Simulation summary

Formula & Symmetry & Theory & Formation energy [eV per atom] \\
\hline
Nb$_6$ZrN$_7$ & R-3m, #166 & PET-OMat-S (machine-learned potential) & -1.04 \\